Simulation summary

Within r2SCAN, Si3N4 (silicon nitride) in P31c, No. 159 (α-Si3N4-type structure, in shear on (11-20) along [0001], other stresses relaxed) (remark: the indices depend on the axes' setting, which may be turned 180° about c from the usual one) is found to have an interatomic distance of the most elongated Si-N neighbor pair at 17.5% applied shear strain of 1.795 Å, an interatomic distance of the most elongated Si-N neighbor pair at 21% applied shear strain of 1.808 Å, an interatomic distance of the most elongated Si-N neighbor pair at 24.5% applied shear strain of 1.821 Å, an interatomic distance of the most elongated Si-N neighbor pair at 28% applied shear strain of 1.833 Å, an interatomic distance of the most elongated Si-N neighbor pair at 29.8% applied shear strain of 1.835 Å and an interatomic distance of the most elongated Si-N neighbor pair at 30.6% applied shear strain of 1.812 Å.